According to DFT-r2SCAN, PtPd2Fe3 in Cmmm, No. 65 has an elastic constant (C11) of 250 GPa, an elastic constant (C12) of 173 GPa, an elastic constant (C13) of 147 GPa, an elastic constant (C22) of 250 GPa, an elastic constant (C23) of 149 GPa and an elastic constant (C33) of 287 GPa.

According to DFT-r2SCAN, Pt2PdSe4 in Fd-3m, No. 227 has an elastic constant (C11) of 140 GPa, an elastic constant (C12) of 87.8 GPa and an elastic constant (C44) of 32.0 GPa.

At the DFT-r2SCAN level, ordered Hf0.5Zr0.5RhBi in Pm, No. 6 shows an elastic constant (C11) of 212 GPa, an elastic constant (C12) of 99.7 GPa, an elastic constant (C13) of 97.4 GPa, an elastic constant (C22) of 212 GPa, an elastic constant (C23) of 97.4 GPa and an elastic constant (C33) of 214 GPa.

According to DFT-r2SCAN, ZnPt2Si2 in C2/m, No. 12 has an elastic constant (C11) of 250 GPa, an elastic constant (C12) of 93.6 GPa, an elastic constant (C13) of 101 GPa, an elastic constant (C22) of 356 GPa, an elastic constant (C23) of 115 GPa and an elastic constant (C33) of 235 GPa.

At the DFT-r2SCAN level, Fe2AgSr2N3 in C2/c, No. 15 shows an elastic constant (C44) of 45.3 GPa, an elastic constant (C55) of 55.6 GPa, an elastic constant (C66) of 44.7 GPa, an elastic constant (C15) of -0.8 GPa, an elastic constant (C25) of 5.3 GPa and an elastic constant (C35) of -3.5 GPa.

According to DFT-r2SCAN, Mo4ErNa5O16 in I41/a, No. 88 has an elastic constant (C16) of -7.5 GPa.

At the DFT-r2SCAN level, YSiF7 in P21, No. 4 shows an elastic constant (C46) of 3.8 GPa.

At the DFT-r2SCAN level, PtMoZr2 in P4/mmm, No. 123 shows an elastic constant (C11) of 268 GPa, an elastic constant (C12) of 138 GPa, an elastic constant (C13) of 111 GPa, an elastic constant (C33) of 276 GPa, an elastic constant (C44) of 37.0 GPa and an elastic constant (C66) of 46.1 GPa.

At the DFT-r2SCAN level, Zn2Sb in C2/m, No. 12 (remark: elastically unstable) shows an elastic constant (C46) of -9.5 GPa.

According to DFT-r2SCAN, NbUCsO6 in P21/c, No. 14 has an elastic constant (C44) of 36.4 GPa, an elastic constant (C55) of 12.9 GPa, an elastic constant (C66) of 12.2 GPa, an elastic constant (C15) of -3.1 GPa, an elastic constant (C25) of -9.5 GPa and an elastic constant (C35) of -20.1 GPa.

At the DFT-r2SCAN level, MnCuAu4 in C2/m shows an elastic constant (C44) of 49.4 GPa, an elastic constant (C55) of 29.7 GPa, an elastic constant (C66) of 63.2 GPa, an elastic constant (C15) of -12.4 GPa, an elastic constant (C25) of -1.6 GPa and an elastic constant (C35) of 12.3 GPa.

At the r²SCAN+rVV10 level, C14H8N2O6U in P-1, No. 2 shows an elastic constant (C45) of -32.5 GPa, an elastic constant (C46) of -22.1 GPa and an elastic constant (C56) of 16.6 GPa.